| compound | case | functional | remark | thermochemical threshold energy at 0 K [eV] |
|---|---|---|---|---|
| gas-phase dissociative ionization e⁻ + Al(acac) → Al + acac⁺ (rearranged) + 2 e⁻ | acac: acetylacetonato | r2SCAN-D4//ωB97X-D3(BJ) | not checked against measurements | 13.49 |
| gas-phase dissociative electron attachment e⁻ + BeMe2 → BeMe⁻ + CH3 | - | ωB97M-V//ωB97X-D3(BJ) | not checked against measurements | 3.49 |
| the gas-phase dissociative ionization e⁻ + Mo(CO)5(PF3) → Mo(CO)4(PF3) + CO⁺ + 2 e⁻ | - | PBE0-D3(BJ)//ωB97X-D3(BJ) | not checked against measurements | 15.76 |
| gas-phase ion-pair formation e⁻ + AlMe2(CH2SiMe3) → AlMe(CH2SiMe3)⁺ (rearranged) + CH3⁻ + e⁻ | - | B2GP-PLYP-D3(BJ)//ωB97X-D3(BJ) | not checked against measurements | 9.18 |
| the gas-phase ion-pair formation e⁻ + HfCl4(OH2) → HfCl4⁻ + H2O⁺ + e⁻ | - | ωB97M-V//ωB97X-D3(BJ) | not checked against measurements | 11.95 |
| gas-phase electron-impact dissociative ionization e + CoI₂ → CoI⁺ + I + 2e | - | B2GP-PLYP-D3(BJ)//ωB97X-D3(BJ) | not checked against measurements; includes a large, rough spin-orbit shift | 11.22 |
| gas-phase dissociative ionization e⁻ + SnMe3(SiH3) → SnMe2(SiH3) + CH3⁺ + 2 e⁻ | - | r2SCAN-D4//ωB97X-D3(BJ) | not checked against measurements | 12.77 |
| gas-phase dissociative ionization e⁻ + ZnEtBr → ZnBr⁺ + C2H5 + 2 e⁻ | - | ωB97M-V//ωB97X-D3(BJ) | not checked against measurements | 11.54 |
| gas-phase dissociative electron attachment e⁻ + HfEtCl2 → HfEtCl⁻ + Cl | - | B2GP-PLYP-D3(BJ)//ωB97X-D3(BJ) | not checked against measurements | 4.45 |
| gas-phase electron-impact dissociative ionization e + ZrF₃Cl → ZrF₂Cl⁺ + F + 2e | - | ωB97M-V//ωB97X-D3(BJ) | not checked against measurements | 14.53 |
| gas-phase dissociative ionization e⁻ + HfCl3(OiPr) → HfCl3 + OiPr⁺ (rearranged) + 2 e⁻ | - | r2SCAN-D4//ωB97X-D3(BJ) | not checked against measurements | 10.98 |
| the gas-phase dissociative ionization e⁻ + GeMeI3 → GeMeI2⁺ + I + 2 e⁻ | - | CCSD(T)//ωB97X-D3(BJ) | not checked against measurements | 9.76 |
| the gas-phase dissociative ionization e⁻ + TaCl2Br3 → TaCl2Br2 + Br⁺ + 2 e⁻ | - | PBE0-D3(BJ)//ωB97X-D3(BJ) | not checked against measurements | 14.68 |
| reaction GeH₂Br₂(g) + e⁻ → GeH₂Br⁺(g) + Br⁻(g) + e⁻ | - | ωB97M-V//ωB97X-D3(BJ) | not checked against measurements | 7.95 |
| the gas-phase dissociative ionization e⁻ + In(NCO) → In⁺ + NCO + 2 e⁻ | - | r2SCAN-D4//ωB97X-D3(BJ) | not checked against measurements | 10.01 |
| the gas-phase dissociative electron attachment e⁻ + HCOF → HCO + F⁻ | - | ωB97M-V//ωB97X-D3(BJ) | not checked against measurements | 1.82 |